Computed values

## orthorhombic AuCuTe in Cmcm, (010) face, 8.9 Å thick film
LDA results
work function: 4.3 eV

## rhombohedral BiSbSe₂Te in R3m
r2SCAN+D3(BJ) results
computed band gap: 0.8 eV
lab value: BiSbSe2Te (phase not stated): band gap = 0.3 eV (single crystal, approximate, bulk gap of topological insulator)

## CsLiSO4 in P63, Rb substituting for Cs, 1 in 4
rSCAN results
computed widest gap near the Fermi level: 5.844 eV
computed gap between filled and empty levels: 5.844 eV

## C in R-3m, sheet, 3 layers
LDA results
cleavage energy: 0.1 J/m²

## In5P4As in R3m
PBEsol results
lattice constant a: 4.187 Å
lattice constant c: 51.28 Å

## orthorhombic MoTiSi₂ in Pmm2, Zn(Si) (next to 2 Mo, 6 Si and 4 Ti), 1 of 16 replaced
PBEsol results
remark: doubtful: it includes the strain energy of another functional's geometry
substitution energy: 1.0 eV

## trigonal ordered In₀.₅Al₀.₅P₀.₅As₀.₅ in P3m1, (11-20) face, 6.1 Å thick film
HSE06 results
computed band gap: 1.7 eV

## rhombohedral AgLi₂ in R3m, (11-20) face, 5.9 Å thick film
PBE results
surface energy: 0.5 J/m²